compound & system & method & remark & harmonic wavenumber [cm-1] \\
\hline
α-cristobalite SiO$_{2}$(101) with a single-silanol density of 4.9 nm⁻² & band of the O-H stretch of weakly hydrogen-bonded OH bonded to Hf and Si (one mode per cell) at the reacting site after the step Al-O-H* + HfCl4 → Al-O-HfCl3* + HCl (earlier: AlMe3 monomer binds at O-H and loses Me as CH4, then H2O replaces the grafted group's Me with OH, releasing CH4 (twice)), 1.6 nm² cell & rev-vdW-DF2 & such values missed their lab check in r2SCAN+rVV10; the product may have lower forms & 3283 \\